Computed values

HSE06 hybrid DFT run on Zr3Pt2 [P-3m1] (remark: without LO-TO splitting) finished: highest optical phonon frequency at Γ = 184 cm-1
DFT (PBEsol) run on MgInGa4S8 [F-43m] (remark: without LO-TO splitting) finished: highest optical phonon frequency at Γ = 373 cm-1
DFT (PBEsol) run on InGaNAs [R3m], -3% biaxial strain parallel to (0001), zero out-of-plane strain (remark: without LO-TO splitting) finished: highest optical phonon frequency at Γ = 579 cm-1
r2SCAN meta-GGA run on InGa2P3 [P63mc] (remark: without LO-TO splitting) finished: highest optical phonon frequency at Γ = 386 cm-1
PET-OMat-S (machine-learned potential) run on In5GaP5As [P3m1], biaxially strained by +2% in the (11-20) plane (remark: without LO-TO splitting) finished: highest optical phonon frequency at Γ = 325 cm-1
r2SCAN meta-GGA run on SnGe5C2 [R3m], biaxially strained by +0.75% in the (0001) plane (remark: without LO-TO splitting) finished: highest optical phonon frequency at Γ = 861 cm-1
r2SCAN meta-GGA run on KHF [C2/m] (remark: without LO-TO splitting) finished: highest optical phonon frequency at Γ = 4262 cm-1
EAM (force field) run on Pt3Pd2 [P-3m1] (remark: without LO-TO splitting) finished: highest optical phonon frequency at Γ = 187 cm-1